DFT results

1. amorphous SiO2 surface bearing 4.1 OH groups per nm², reaction C4H7O2* + H* → C3H8 + CO2* at a full inhibitor layer of butanoic acid (bound by nPrCOOH + OH* → C4H7O2* + H2O; 3.4 per nm²), lateral cell area: 1.45 nm²: transition-state theory on optB88-vdW//r2SCAN+rVV10 (remark: r2SCAN+rVV10 missed its lab check on layers' densities and losses; a higher saddle may lie on the way; one patch of a glass that a learned potential made; the loss may only thin the layer; the slab has a lower form; with estimated vibrations) log10 of the net rate per site in s⁻¹, ignoring competing reactions (150 °C) -26.2, log10 of the net rate per site in s⁻¹, ignoring competing reactions (250 °C) -18.7, log10 of the net rate per site in s⁻¹, ignoring competing reactions (350 °C) -13.5, log10 of the net rate per site in s⁻¹, ignoring competing reactions (450 °C) -9.8
2. bare Ru(0001) surface, reaction Ru(chd)(CO)3 → Ru(chd)(CO)3* (between the inhibitors; Ru(chd)(CO)3 = tricarbonyl(1,3-cyclohexadiene)ruthenium) at a full inhibitor layer of (dimethylamino)trimethylsilane (bound by SiMe3(NMe2) → SiC5H14N* + ½ H2; 1.9 per nm²), 1.57 nm² supercell, gas pressure 10 Pa: transition-state theory on optB88-vdW//r2SCAN+rVV10 (remark: not checked against measurements; from a constrained structure, not a true saddle; the inhibitors move aside, over an unknown barrier; the top may be a constrained point on the way into the layer; with estimated vibrations) log10 of the net rate per site in s⁻¹, ignoring competing reactions (150 °C) 3.4, log10 of the net rate per site in s⁻¹, ignoring competing reactions (250 °C) 2.4, log10 of the net rate per site in s⁻¹, ignoring competing reactions (350 °C) 1.7
3. amorphous Si3N4 with surface densities of 4.3 NH2 and 4.3 NH per nm², reaction [C5H7O2]* + TiCl4 → Cl* + [C5H7O2]TiCl3 at a full inhibitor layer of acetylacetone (enol) (bound by Hacac + NH2* → C5H7O2* + NH3; 3.4 per nm²), 1.16 nm² supercell, gas pressure 10 Pa: transition-state theory on r2SCAN+rVV10 (remark: not checked against measurements; a higher saddle may lie on the way; its edge-sharing tetrahedra may be unusually reactive; one patch of a glass that a learned potential made; the slab has a lower form; with estimated vibrations) log10 of the net rate per site in s⁻¹, ignoring competing reactions (150 °C) -30.6, log10 of the net rate per site in s⁻¹, ignoring competing reactions (250 °C) -24.7, log10 of the net rate per site in s⁻¹, ignoring competing reactions (350 °C) -20.7
4. amorphous HfO2 surface bearing 6.7 OH groups per nm², reaction [C6H5N]H* + Hf(NEtMe)4 → [C6H5N]Hf(NEtMe)3* + HNEtMe (Hf(NEtMe)4 = tetrakis(ethylmethylamido)hafnium) at a full inhibitor layer of aniline (bound by aniline + OH* → C6H6N* + H2O; 4.2 per nm²), 1.19 nm² supercell, gas pressure 10 Pa: transition-state theory on r2SCAN+rVV10 (remark: not checked against measurements; a higher saddle may lie on the way; an unconfirmed saddle; crowded by its periodic images; one patch of a glass that a learned potential made; with estimated vibrations) log10 of the net rate per site in s⁻¹, ignoring competing reactions (150 °C) -25.5, log10 of the net rate per site in s⁻¹, ignoring competing reactions (250 °C) -22.0, log10 of the net rate per site in s⁻¹, ignoring competing reactions (350 °C) -19.5